Simulation summary

MACE-MPA-0 (machine-learned potential) predicts that ScIn₃O₆ (R3) (+1% [112̄0] uniaxial strain) has a strain-induced change in total energy of 0.726 meV per atom and a σ_uniaxial (tensile > 0) of 1.830 GPa.
GFN1-xTB (tight binding) gives V2CN (P4/mmm) (-1.6% biaxial strain in the (110) plane) a strain-induced change in total energy of 5.070 meV per atom and an avg. in-plane stress (+ = tension) of -7.016 GPa.
DFT (r2SCAN) gives CdZnSe2 (P-4m2) (+3% biaxial strain in the (001) plane) a strain-induced change in total energy of 7.348 meV per atom and an avg. in-plane stress (+ = tension) of 1.607 GPa.
DFT-PBE predicts that InGa3O6 (Cm) (+0.75% uniaxial strain along [010]) has a strain-induced change in total energy of 0.408 meV per atom and a σ_uniaxial (tensile > 0) of 1.651 GPa.
DFT-PBE predicts that RbKSn₂O₃ (R3̄m) (-1% isotropic strain within the (0001) plane) has a strain-induced change in total energy of 1.394 meV per atom and an avg. in-plane stress (+ = tension) of -0.952 GPa.
rigid-ion Morse (force field) gives MgZnO2 (P-6m2) (-1% biaxial strain in the (10-10) plane) a strain-induced change in total energy of 1.087 meV per atom and an avg. in-plane stress (+ = tension) of -1.602 GPa.
MACE-MPA-0 (machine-learned potential) predicts that ZrWMo (Imma) (+1% isotropic strain within the (001) plane) has a strain-induced change in total energy of 2.955 meV per atom and an avg. in-plane stress (+ = tension) of 2.545 GPa.
PET-OMat-S (machine-learned potential) predicts that double perovskite Ba₂LaIrO₆ (R3̄) (+1.2% isotropic strain within the (0001) plane) has a strain-induced change in total energy of 2.520 meV per atom and an avg. in-plane stress (+ = tension) of 2.061 GPa.
GFN1-xTB (tight binding) predicts that a 2D form of ordered TiSe₁.₅S₀.₅ (in-plane strain: +4.5%, biaxial) has a strain-induced change in total energy of 23.71 meV per atom and an average in-plane stress σ2D (+ tensile, − compressive) of 2.354 N/m.
r²SCAN+D3(BJ) predicts that Sb4SeTe5 (P1) (+1% biaxial strain in the (010) plane) has a strain-induced change in total energy of 0.996 meV per atom and an avg. in-plane stress (+ = tension) of 0.513 GPa.
PET-OMat-S (machine-learned potential) gives Mg4VN4 (P-43m) (+2.4% biaxial strain in the (110) plane, other dimensions held) a strain-induced change in total energy of 12.89 meV per atom and an avg. in-plane stress (+ = tension) of 6.574 GPa.
DFT-PBEsol gives ordered In₀.₅Ga₀.₅P (P3m1) ((0001) biaxial strain, ε∥ = +2.4%, ε⊥ = 0) a strain-induced change in total energy of 13.14 meV per atom and an avg. in-plane stress (+ = tension) of 3.765 GPa.
DFT-PBEsol predicts that ordered Sn₀.₅Ge₀.₅Te (R3̄m) ([11̄00], [0001] shear strain component = +6.75%) has a strain-induced change in total energy of 24.69 meV per atom and a shearing stress of 4.209 GPa.
DFT (LDA) gives β-GaS (+3% isotropic strain within the (0001) plane) a strain-induced change in total energy of 16.30 meV per atom and an avg. in-plane stress (+ = tension) of 4.002 GPa.
PET-OMAD-S+D3(BJ) (machine-learned potential) gives ordered Hf₀.₂₅Ti₀.₇₅O₂ (P2) (+3% isotropic strain within the (001) plane) a strain-induced change in total energy of 18.60 meV per atom and an avg. in-plane stress (+ = tension) of 9.079 GPa.
PET-MAD-S 1.6+D3(BJ) (machine-learned potential) gives 10H-ZnS (P6₃mc) (+0.5% isotropic strain within the (0001) plane) a strain-induced change in total energy of 0.471 meV per atom and an avg. in-plane stress (+ = tension) of 0.778 GPa.
EAM (force field) gives CoAg2Cu (P-6m2) (-0.5% biaxial strain in the (0001) plane) a strain-induced change in total energy of 0.531 meV per atom and an avg. in-plane stress (+ = tension) of -1.177 GPa.
DFT-PBE gives B₂NP (R3m) ((0001) biaxial strain, ε∥ = +1.5%, ε⊥ = 0) a strain-induced change in total energy of 6.123 meV per atom and an avg. in-plane stress (+ = tension) of 7.349 GPa.
PET-OMat-S (machine-learned potential) predicts that Hf₈N₅ (P4̄m2) (+1.2% [001] uniaxial strain) has a strain-induced change in total energy of 1.588 meV per atom and a σ_uniaxial (tensile > 0) of 2.882 GPa.
PET-OMAD-S+D3(BJ) (machine-learned potential) gives BiSbSe2Te (R3m) (+1% uniaxial strain along [1-100]) a strain-induced change in total energy of 0.502 meV per atom and a σ_uniaxial (tensile > 0) of 0.581 GPa.
PET-OMAD-S (machine-learned potential) predicts that Nb₂Cr₂CN (P4mm) (under uniaxial strain of +3% in the [100] direction, other dimensions fixed) has a strain-induced change in total energy of 12.18 meV per atom and a σ_uniaxial (tensile > 0) of 11.23 GPa.
Stillinger-Weber (force field) predicts that Cd2ZnS3 (C2) (+2% biaxial strain in the (001) plane) has a strain-induced change in total energy of 6.579 meV per atom and an avg. in-plane stress (+ = tension) of 2.272 GPa.
DFT-PBEsol gives RbAu (Pm3̄m) ((001) biaxial strain, ε∥ = -4.5%, ε⊥ = 0) a strain-induced change in total energy of 16.84 meV per atom and an avg. in-plane stress (+ = tension) of -1.996 GPa.
DFT-PBEsol predicts that Hf3Sn3N8 (R-3m) (-1% biaxial strain in the (11-20) plane) has a strain-induced change in total energy of 3.394 meV per atom and an avg. in-plane stress (+ = tension) of -3.998 GPa.
CHGNet 0.3.0 (machine-learned potential) predicts that CaMg₉Co₂ (P6/mmm) (-1.6% [11̄00] uniaxial strain) has a strain-induced change in total energy of 0.550 meV per atom and a σ_uniaxial (tensile > 0) of -0.472 GPa.
PET-OMat-S (machine-learned potential) gives LiMg14BiO16 (P4/mmm) (-2% biaxial strain in the (001) plane) a strain-induced change in total energy of 7.607 meV per atom and an avg. in-plane stress (+ = tension) of -6.233 GPa.
CHGNet 0.3.0 (machine-learned potential) predicts that Fe₅Co₃ (Im3̄m) (-1.5% isotropic strain within the (111) plane) has a strain-induced change in total energy of 4.383 meV per atom and an avg. in-plane stress (+ = tension) of -4.287 GPa.
rVV10 predicts that ordered GeS₀.₂₅Se₀.₅Te₀.₂₅ (Pm) (+1.5% isotropic strain within the (001) plane) has a strain-induced change in total energy of 2.697 meV per atom and an avg. in-plane stress (+ = tension) of 1.077 GPa.
DFT (LDA) gives ordered SnS₀.₇₅Se₀.₂₅ (Imm2) (under uniaxial strain of -3% in the [100] direction, other dimensions fixed) a strain-induced change in total energy of 7.108 meV per atom and a σ_uniaxial (tensile > 0) of -3.277 GPa.
PET-OMat-S (machine-learned potential) gives ZrN (P63/mmc) (-4.5% biaxial strain in the (0001) plane, other dimensions held) a strain-induced change in total energy of 97.21 meV per atom and an avg. in-plane stress (+ = tension) of -31.14 GPa.
PET-OMat-S (machine-learned potential) predicts that WMoRuO₉ (P4mm) (+2% isotropic strain within the (110) plane) has a strain-induced change in total energy of 6.853 meV per atom and an avg. in-plane stress (+ = tension) of 3.938 GPa.
PET-MAD-S 1.6 (machine-learned potential) predicts that tetragonal Pt₂Si ((110) biaxial strain, ε∥ = +2.4%, ε⊥ = 0) (remark: doubtful) has a strain-induced change in total energy of 22.22 meV per atom and an avg. in-plane stress (+ = tension) of 9.050 GPa.